DFT results

densified glassy SiO2, reaction Si-O + NH3 → Si-NH2 + H-O of one molecule with one Si-O bond, product of attack on a representative 1.61 Å Si–O bond, attacked Si initially coordinated by 4 O, leaving O by 2 Si at 148° to that bond by r²SCAN+rVV10 (remark: the glass is a bond-switching model; other bonds change too) -> Si–O distance (attacked atom to leaving atom) 2.60 angstrom, internuclear distance r between the attacked silicon and the nitrogen of the attacking molecule 1.77 angstrom, N(molecule)–H(transferred) distance 3.27 angstrom, leaving O–transferred H separation 0.97 angstrom